| Compound | Symmetry | Functional | Result |
|---|---|---|---|
| TiV₅W₂ | I4/mmm | r2SCAN | Fermi-level DOS including spin-orbit effects 1.16 per eV per atom; binding energy per atom relative to free atoms (SOC included) 5.38 eV/atom |
| Al₉Pd₄Sc₁₁ | Cmmm | r2SCAN | formation energy -0.68 eV/atom |